potassium vanadium bromide (K$_{2}$VBr$_{6}$) in Fm-3m, (111) surface plane, thickness t = 11.7 Å
functional: BEEF-vdW
work function: 5.8 eV

FeSi-type RuSi in P2$_{1}$3, Ir-on-Ru substitution, 1 out of 16
functional: r2SCAN
lattice constant a: 4.710 Å
mean distance from the doped site to its 13 nearest neighbours: 2.709 Å
change in volume per atom: 0.298 %

Co$_{4}$Ni$_{2}$Cu intermetallic in P3m1
functional: SevenNet-0 (machine-learned potential)
bulk modulus: 150 GPa

VAu$_{3}$ intermetallic in P6$_{3}$/mmc, (10-10) surface plane, thickness t = 9.9 Å
functional: PBEsol
remark: not the ground state
net magnetic moment: 0.7 μB per atom

Hf$_{2}$Pt$_{9}$Bi intermetallic in P4/mmm, neutral Hf on the Pt site (site 3 of 4), vs. pure elements, 24 atoms/cell
functional: optB86b-vdW
remark: doubtful: it includes the strain energy of another functional's geometry
formation energy: 0.6 eV

LuB$_{2}$C in Pbam, S-on-C substitution, 1 out of 8
functional: MS1
remark: doubtful: it includes the strain energy of another functional's geometry
substitution energy: 1.9 eV

AlB2-type VB$_{2}$, neutral C at an interstitial site, 24-atom cell, B-rich growth conditions
functional: PET-OMat-S (machine-learned potential)
formation energy: 5.9 eV

ordered Hf$_{0.2}$Zr$_{0.8}$N in I4/mmm
functional: PET-OMat-S (machine-learned potential)
bulk modulus: 240 GPa

Pd$_{2}$AuZn intermetallic in Fm-3m
functional: PET-OMat-S (machine-learned potential)
formation energy: -0.3 eV per atom

Rh7Ga in Fm-3m, Sn substituting for Ga, 1 in 4
functional: PBEsol
substitution energy: 0.3 eV

Sn3Ge2 in Cm
functional: LDA
bulk modulus: 64 GPa

YbPt$_{3}$ intermetallic in Pm-3m, (111) surface plane, thickness t = 7.0 Å
functional: PBEsol
calculated band gap: 0.0 eV

MnAu$_{2}$Zn intermetallic in Fm-3m
functional: MS2
net magnetic moment: 1.0 μB per atom
experiment: MnAu2Zn (B2, Pm-3m): saturation moment per atom = 1.15 μB

Ca$_{2}$PdCuAl$_{4}$ intermetallic in Amm2, (010) surface plane, thickness t = 10.4 Å
functional: r2SCAN
work function: 3.8 eV

Co5IrPd6 in P3m1, middle pair
functional: r²SCAN+rVV10
density of states within about 0.4 eV of the Fermi level: 0.816 states/eV per atom
spin polarisation near the Fermi level: -58.29 %
net spin moment of the cell: 26.25 μB
largest spin moment on one atom: 2.209 μB

magnesium titanium hydride (Mg$_{7}$TiH$_{16}$) in Fm-3m, neutral Ti on the Mg site (site 2 of 2), vs. pure elements, 24 atoms/cell
functional: PBEsol
formation energy: -1.6 eV

lutetium bismuth oxide (LuBiO$_{3}$) in Pnma, (100) surface plane, thickness t = 9.1 Å
functional: PBEsol
ionization potential: 5.5 eV

ordered Sn$_{1.5}$Si$_{1.5}$N$_{4}$ in C2, Al-on-Si substitution (site 2 of 2), 1 out of 6
functional: HSE06
calculated widest gap near the Fermi level: 2.199 eV
calculated gap between filled and empty levels: 0.000 eV
net spin moment of the cell: 1 μB
largest spin moment on one atom: 0.147 μB

AgSn$_{2}$Bi intermetallic in Cmcm, (001) surface plane, thickness t = 8.5 Å
functional: LDA
remark: doubtful: it includes the strain energy of another functional's geometry
surface energy: 0.6 J/m²

ZrAuGa intermetallic in P6$_{3}$mc, (11-20) surface plane, thickness t = 4.4 Å
functional: r2SCAN
surface energy: 1.6 J/m²

Mo$_{4}$GaGeC$_{2}$(11-20) surface in P-6m2, thickness t = 7.7 Å
functional: HSE06
calculated band gap: 0.0 eV

V$_{3}$Mo$_{2}$Ru intermetallic in P4/mmm, (101) surface plane, thickness t = 11.4 Å
functional: HSE06
density of states within about 0.2 eV of the Fermi level: 0.529 states/eV per atom

Mg3La3PdAu2 in P-62m, (10-10) surface, 20.1 Å film
functional: HISS
work function: 2.9 eV

CoCuAl$_{2}$ intermetallic in Fm-3m
functional: WC
density of states within about 0.2 eV of the Fermi level: 0.519 states/eV per atom
mean Fermi velocity: 5.492 10⁵ m/s

OsIn3 in P42/mnm
functional: r2SCAN
volume: 23 Å³ per atom

MgY$_{2}$Rh$_{3}$ intermetallic in P-3m1, Pd-on-Rh substitution (next to 4 Mg and 4 Y), 1 out of 18
functional: HSE06
density of states within about 0.4 eV of the Fermi level: 0.251 states/eV per atom

strontium magnesium silicide (SrMgSi$_{4}$) in P6/mmm
functional: PBEsol
volume: 19 Å³ per atom

Ag$_{5}$Cu$_{4}$ intermetallic in Fmm2, (010) surface plane, thickness t = 17.6 Å
functional: r2SCAN
density of states within about 0.2 eV of the Fermi level: 0.250 states/eV per atom

hafnium zirconium titanium telluride (HfZrTiTe$_{6}$) in Cm
functional: rev-vdW-DF2
density of states within about 0.4 eV of the Fermi level: 0.421 states/eV per atom

RuGeSi(001) surface in P4/nmm, thickness t = 5.4 Å
functional: LDA
work function: 5.0 eV

vanadium cobalt silicide (VCoSi) in F-43m
functional: HSE06
calculated band gap: 1.6 eV

iridium manganese telluride (Ir$_{2}$MnTe$_{6}$) in C2/m
functional: r2SCAN
lattice constant a: 20.12 Å
lattice constant b: 4.028 Å
lattice constant c: 5.595 Å
density: 8.823 g/cm³
mean distance to the nearest neighbour: 2.658 Å
β of the conventional cell: 90.40 °